Calculated properties

Crystal & Symmetry & Functional & Mixing energy relative to LiBaB₃S₆ and LiSrB₃S₆ in the Cc structure [meV per atom] \\
\hline
Li₂BaSrB₆S₁₂ & P1 & GGA-PBE & 0.244 \\